[r2SCAN with HSE06 band edges] cubic ordered In0.25Al0.75As in #215, K on the Al site (K_Al), ordered alloy, at the chemical-potential limit that minimizes the defect formation energy, μ_K = -1.18 eV and μ_Al = -1.1 eV referenced to the elements (remark: not converged with the cell's size; not checked against measurements): formation energy (charge -2, Fermi level at VBM) = 5.50 eV
[r2SCAN with HSE06 band edges] Aurivillius-phase SrBi2Ta2O9 in Cmc21, Y on Bi's site, in the growth that favours it most, with chemical potentials relative to the elements of -6.54 eV for Y and 0 eV for Bi (remark: not checked against measurements): formation energy (charge +4, Fermi level at VBM) = -2.75 eV, formation energy (charge +3, Fermi level at VBM) = -1.75 eV, formation energy (charge 0, Fermi level at VBM) = 0.59 eV, defect formation energy with EF halfway between the VBM and CBM = 0.59 eV
[r2SCAN with HSE06 band edges] zinc-blende ZnS in F-43m, C on S's site, in the growth that favours it most, with chemical potentials relative to the elements of 0 eV for C and -1.97 eV for S (remark: not checked against measurements): formation energy (charge +3, Fermi level at VBM) = 3.17 eV, formation energy (charge +2, Fermi level at VBM) = 3.49 eV, formation energy (charge 0, Fermi level at VBM) = 4.42 eV, formation energy (charge -1, Fermi level at VBM) = 5.46 eV, formation energy (charge -2, Fermi level at VBM) = 7.47 eV, defect formation energy with EF halfway between the VBM and CBM = 3.77 eV
[HSE06] wurtzite BeO in P63mc, interstitial Ag, with the pure elements as reservoirs (remark: a lower state may be missing; the guest may have taken a host atom's site; not checked against measurements): formation energy (charge 0, Fermi level at VBM) = 12.64 eV, formation energy (charge -1, Fermi level at VBM) = 19.71 eV
[r2SCAN with HSE06 band edges] B-Nb2O5 in C2/c, Fe on Nb's site, in the growth that favours it most, with chemical potentials relative to the elements of -2.62 eV for Fe and -7.36 eV for Nb (remark: not checked against measurements): formation energy (charge +6, Fermi level at VBM) = -4.11 eV, formation energy (charge +4, Fermi level at VBM) = -1.82 eV, formation energy (charge +3, Fermi level at VBM) = -1.14 eV, formation energy (charge +1, Fermi level at VBM) = 1.50 eV, formation energy (charge 0, Fermi level at VBM) = 2.51 eV, formation energy (charge -1, Fermi level at VBM) = 4.29 eV
[r2SCAN+rVV10 with HSE06 band edges] cubic ordered AlSb0.75As0.25 in #215, Ni on the Al site (Ni_Al), ordered alloy, at the chemical-potential limit that minimizes the defect formation energy, μ_Ni = -0.86 eV and μ_Al = -0.48 eV referenced to the elements (remark: not converged with the cell's size; not checked against measurements): formation energy (charge +1, Fermi level at VBM) = 2.47 eV
[r2SCAN+rVV10 with HSE06 band edges] Ge4Se3S in P-1, Gd on Ge's site, an ordered alloy, on the 2i site with 1 S + 2 Se neighbours at a mean 2.53 Å, with chemical potentials relative to the elements of 0 eV for Gd and 0 eV for Ge (remark: not converged with the cell's size; the guest's 4f shell is frozen; not checked against measurements): formation energy (charge +1, Fermi level at VBM) = -4.62 eV, defect formation energy with EF halfway between the VBM and CBM = -3.89 eV
[r2SCAN+rVV10 with HSE06 band edges] rock-salt PbSe in Fm-3m, La on Pb's site, in the growth that favours it most, with chemical potentials relative to the elements of -3.87 eV for La and 0 eV for Pb (remark: not checked against measurements): formation energy (charge +1, Fermi level at VBM) = -0.53 eV, defect formation energy with EF halfway between the VBM and CBM = -0.17 eV
[HSE06] 2H-WS2 in P63/mmc, Zr on W's site, with the pure elements as reservoirs (remark: a hybrid suits this metal reservoir poorly; not checked against measurements): formation energy (charge -2, Fermi level at VBM) = 0.10 eV
[r2SCAN+rVV10 with HSE06 band edges] monoclinic BiSbTe3 in #10, N on the Te site (N_Te), ordered-alloy host, defect on the 2n Wyckoff position with 1 Sb and 2 Bi neighbours (mean distance 3.04 Å), growth extreme that favours the defect, μ_N − μ_N(elemental) = -1.03 eV, μ_Te − μ_Te(elemental) = -0.22 eV (remark: an unsure finite-size correction; not checked against measurements): formation energy (charge +1, Fermi level at VBM) = 4.10 eV, formation energy (charge -1, Fermi level at VBM) = 3.42 eV, defect formation energy with EF halfway between the VBM and CBM = 3.11 eV
[r2SCAN+rVV10 with HSE06 band edges] triclinic ordered GeSe0.25S0.75 in #2, C on the S site (C_S), ordered alloy phase, Wyckoff 2i, CN = 3 (Ge), d_avg = 2.43 Å, growth giving the lowest defect E_f, element-referenced chemical potentials C: 0 eV, S: -0.6 eV (remark: not checked against measurements): formation energy (charge +4, Fermi level at VBM) = 3.82 eV, formation energy (charge +3, Fermi level at VBM) = 4.02 eV, formation energy (charge +1, Fermi level at VBM) = 3.86 eV, formation energy (charge 0, Fermi level at VBM) = 3.60 eV, formation energy (charge -1, Fermi level at VBM) = 3.80 eV, formation energy (charge -2, Fermi level at VBM) = 4.26 eV
[r2SCAN with HSE06 band edges] cubic ordered Mg0.25Zn0.75Se in #215, Rh on the Zn site (Rh_Zn), ordered alloy, at the chemical-potential limit that minimizes the defect formation energy, μ_Rh = -0.02 eV and μ_Zn = -0.85 eV referenced to the elements (remark: the defect may not keep this charge in a larger cell; an unsure finite-size correction; not checked against measurements): formation energy (charge +3, Fermi level at VBM) = 1.30 eV
[r2SCAN with HSE06 band edges] monoclinic Al7BN8 in #8, Pt on the B site (Pt_B), ordered alloy, at the chemical-potential limit that minimizes the defect formation energy, μ_Pt = -0.25 eV and μ_B = -1.72 eV referenced to the elements (remark: the host itself is unstable; the chemical potentials are unsure; not converged with the cell's size; an unsure finite-size correction; not checked against measurements): formation energy (charge +3, Fermi level at VBM) = 0.79 eV
[r2SCAN+rVV10 with HSE06 band edges] rhombohedral dibismuth tritelluride, N on the Te site (N_Te), Wyckoff site 6c, coordinated by 3 Bi and 2 Te at an average distance of 3.36 Å, under the growth conditions most favorable for the defect, Δμ_N = -1.03 eV and Δμ_Te = -0.45 eV relative to the elements (remark: not checked against measurements): formation energy (charge +1, Fermi level at VBM) = 4.03 eV, formation energy (charge -1, Fermi level at VBM) = 3.67 eV, defect formation energy with EF halfway between the VBM and CBM = 3.24 eV
[r2SCAN with HSE06 band edges] cubic ordered Ga0.875Al0.125As in #216, Rh on the Al site (Rh_Al), ordered alloy, at the chemical-potential limit that minimizes the defect formation energy, μ_Rh = -1.3 eV and μ_Al = -1.03 eV referenced to the elements (remark: not checked against measurements): formation energy (charge +2, Fermi level at VBM) = 1.99 eV, formation energy (charge -1, Fermi level at VBM) = 3.50 eV, formation energy (charge -2, Fermi level at VBM) = 4.89 eV
[r2SCAN with HSE06 band edges] Ga3AlP4 in P-43m, interstitial Ag, an ordered alloy, in the growth that favours it most, with chemical potentials relative to the elements of 0 eV for Ag (remark: a lower state may be missing; not checked against measurements): formation energy (charge +1, Fermi level at VBM) = 1.40 eV, formation energy (charge -1, Fermi level at VBM) = 5.16 eV, defect formation energy with EF halfway between the VBM and CBM = 2.54 eV
[HSE06] ferroelectric LiNbO3 in R3c, interstitial Pt, with the pure elements as reservoirs (remark: a lower state may be missing; an unsure finite-size correction; the guest may have taken a host atom's site; a hybrid suits this metal reservoir poorly; not checked against measurements): formation energy (charge +6, Fermi level at VBM) = -9.78 eV
[r2SCAN with HSE06 band edges] cubic ordered Ga0.25Al0.75P in #215, Rh on the Ga site (Rh_Ga), ordered alloy, at the chemical-potential limit that minimizes the defect formation energy, μ_Rh = -1.3 eV and μ_Ga = -0.59 eV referenced to the elements (remark: not checked against measurements): formation energy (charge +2, Fermi level at VBM) = 1.66 eV, formation energy (charge +1, Fermi level at VBM) = 1.93 eV, formation energy (charge 0, Fermi level at VBM) = 2.81 eV, formation energy (charge -1, Fermi level at VBM) = 4.11 eV, formation energy (charge -2, Fermi level at VBM) = 6.46 eV, defect formation energy with EF halfway between the VBM and CBM = 2.81 eV
[r2SCAN with HSE06 band edges] C-type scandium sesquioxide, interstitial Ni atom (Ni_i), dopant-favourable growth limit, μ_Ni − μ_Ni(elemental) = 0 eV (remark: a lower state may be missing; an unsure finite-size correction; not checked against measurements): formation energy (charge +4, Fermi level at VBM) = -4.22 eV
[r2SCAN with HSE06 band edges] ordered inverse spinel dizinc stannate in #91, Sc on the Sn site (Sc_Sn), under the most favourable growth conditions for the dopant, Δμ_Sc = -8.01 eV and Δμ_Sn = -3.41 eV relative to the elemental phases (remark: not checked against measurements): formation energy (charge +1, Fermi level at VBM) = 1.41 eV, formation energy (charge -1, Fermi level at VBM) = 2.94 eV, defect formation energy with EF halfway between the VBM and CBM = 1.31 eV
[r2SCAN+rVV10 with HSE06 band edges] rhombohedral dibismuth triselenide in #166, interstitial P atom (P_i), dopant-favourable growth limit, μ_P − μ_P(elemental) = 0 eV (remark: a lower state may be missing; not checked against measurements): formation energy (charge +4, Fermi level at VBM) = 0.35 eV, formation energy (charge +3, Fermi level at VBM) = 0.30 eV, formation energy (charge +2, Fermi level at VBM) = 1.00 eV, formation energy (charge +1, Fermi level at VBM) = 1.60 eV, formation energy (charge 0, Fermi level at VBM) = 2.31 eV, formation energy (charge -1, Fermi level at VBM) = 2.92 eV
[HSE06] Si2ON2 in Cmc21, interstitial W, with the pure elements as reservoirs (remark: a lower state may be missing; a hybrid suits this metal reservoir poorly; not checked against measurements): formation energy (charge +3, Fermi level at VBM) = 0.21 eV
[r2SCAN+rVV10 with HSE06 band edges + a polaron self-interaction correction] Mg3CdTe4 in P-43m, Y on Cd's site, an ordered alloy, in the growth that favours it most, with chemical potentials relative to the elements of -2.67 eV for Y and 0 eV for Cd (remark: not checked against measurements): formation energy (charge 0, Fermi level at VBM) = 2.18 eV